Calculated properties

Calculations on S substituting for P (9-fold site) in CrNiP [P-62m] (1 in 9) with PBEsol (remark: doubtful) yield a near-Fermi-level density of states (DOS, window half-width ≈ 0.4 eV) of 0.890 states/eV per atom, a spin polarization near EF of -3.12 %, a total spin moment per cell of 5.809 Bohr magnetons and a maximum local spin moment of 1.417 Bohr magnetons.
Calculations on Ag_Ir (site 2 of 2) in tetragonal WFeIr6 [P4/mmm] (sublattice concentration 1/24) with r2SCAN yield a near-Fermi-level density of states (DOS, window half-width ≈ 0.4 eV) of 0.591 states/eV per atom, a total spin moment per cell of 0.000 Bohr magnetons and a maximum local spin moment of 3.441 Bohr magnetons.
Calculations on neutral Vac_Cu in orthorhombic CuAsSe [Pnma] (calculated in a cell of 24 atoms) with PBEsol yield a near-Fermi-level density of states (DOS, window half-width ≈ 0.4 eV) of 0.222 states/eV per atom.
Calculations on Cu_Zn in tetragonal Ba2IrZnN [P4/mmm] (with 16.7% copper) with LDA yield a near-Fermi-level density of states (DOS, window half-width ≈ 0.4 eV) of 0.509 states/eV per atom.
Calculations on triclinic Ta3WMo8 [P1] with GAM yield a near-Fermi-level density of states (DOS, window half-width ≈ 0.4 eV) of 0.477 states/eV per atom.
With rVV10, we obtain for neutral Vac_Te in trigonal Hf2ZrS4Te2 [P-3m1] (calculated in a cell of 36 atoms) a near-Fermi-level density of states (DOS, window half-width ≈ 0.4 eV) of 0.341 states/eV per atom.
Calculations on Ta substituting for Nb (site 3 of 3) in Nb5V [C2/m] (1 in 20) with r2SCAN yield a near-Fermi-level density of states (DOS, window half-width ≈ 0.4 eV) of 1.381 states/eV per atom.
Calculations on TiCu3S4 [P-43m] with HSE06 yield a near-Fermi-level density of states (DOS, window half-width ≈ 0.4 eV) of 0.615 states/eV per atom.
With HSE06, we obtain for trigonal Ba3InSb2O9 [P-3m1] a near-Fermi-level density of states (DOS, window half-width ≈ 0.4 eV) of 0.049 states/eV per atom.
Calculations on neutral Vac_N (next to 1 Al and 3 Ga) in hexagonal Ga2AlN2P [P6_3mc] (calculated in a cell of 36 atoms) with r2SCAN yield a near-Fermi-level density of states (DOS, window half-width ≈ 0.4 eV) of 0.116 states/eV per atom.
Calculations on neutral H_i in triclinic ScZr4N [P-1] (calculated in a cell of 36 atoms) with HSE06 yield a near-Fermi-level density of states (DOS, window half-width ≈ 0.4 eV) of 0.608 states/eV per atom.
With BEEF-vdW, we obtain for Ti_Zr in trigonal Sc3ZrSn2N2 [P3m1] (sublattice concentration 1/4) a near-Fermi-level density of states (DOS, window half-width ≈ 0.4 eV) of 0.416 states/eV per atom.
With LDA, we obtain for HfSn2S2Te4 [Cm] a near-Fermi-level density of states (DOS, window half-width ≈ 0.4 eV) of 0.454 states/eV per atom.
With HSE06, we obtain for trigonal Zr2C [P-3m1] a near-Fermi-level density of states (DOS, window half-width ≈ 0.4 eV) of 0.513 states/eV per atom.
With r2SCAN+D3(BJ), we obtain for tetragonal Sc3PdSn2 [P4/mmm] a near-Fermi-level density of states (DOS, window half-width ≈ 0.4 eV) of 0.742 states/eV per atom.
Calculations on Bi_Ag in rhombohedral SrAg3Se3 [R-3] (sublattice concentration 1/12) with PBEsol yield a near-Fermi-level density of states (DOS, window half-width ≈ 0.4 eV) of 0.425 states/eV per atom.
Calculations on neutral Vac_Ta (next to 8 Ta) in tetragonal ordered TiTa2.5Nb0.5 [I4/mmm] (calculated in a cell of 32 atoms) with r2SCAN-L yield a near-Fermi-level density of states (DOS, window half-width ≈ 0.4 eV) of 1.433 states/eV per atom.
Calculations on P_O in cubic Li3SrNb4O12 [Im-3] (sublattice concentration 1/24) with PBEsol yield a near-Fermi-level density of states (DOS, window half-width ≈ 0.4 eV) of 0.106 states/eV per atom.
Calculations on a neutral H interstitial in NbCo4Ag [F-43m] (24-atom cell) with PBEsol yield a near-Fermi-level density of states (DOS, window half-width ≈ 0.4 eV) of 1.234 states/eV per atom, a spin polarization near EF of -45.00 %, a total spin moment per cell of 10.67 Bohr magnetons and a maximum local spin moment of 0.937 Bohr magnetons.
Calculations on Ni_Au (4-fold site) in tetragonal InAu7Ge2 [I4/mmm] (with 7.14% nickel) with SOGGA yield a near-Fermi-level density of states (DOS, window half-width ≈ 0.4 eV) of 0.373 states/eV per atom.
With r2SCAN+D3(BJ)-ATM, we obtain for a neutral Rh-on-Zn antisite (next to 4 Cu, 2 Rh and 6 Zn) in RhCu2Zn5 [C2/m] (32-atom cell) a near-Fermi-level density of states (DOS, window half-width ≈ 0.4 eV) of 0.294 states/eV per atom.
Calculations on tetragonal Rh4CoAl5 [P4/mmm] with r2SCAN yield a near-Fermi-level density of states (DOS, window half-width ≈ 0.4 eV) of 0.252 states/eV per atom, a spin polarization near EF of 18.45 % and a maximum local spin moment of 0.718 Bohr magnetons.
Calculations on tetragonal CaRu4Sn6 [I-42m] with vdW-DF3-opt1 yield a near-Fermi-level density of states (DOS, window half-width ≈ 0.4 eV) of 0.702 states/eV per atom.
With MS0, we obtain for I_S (next to 3 Nb) in orthorhombic NbMoS2Se2 [Imm2] (with 12.5% iodine) a near-Fermi-level density of states (DOS, window half-width ≈ 0.4 eV) of 0.275 states/eV per atom.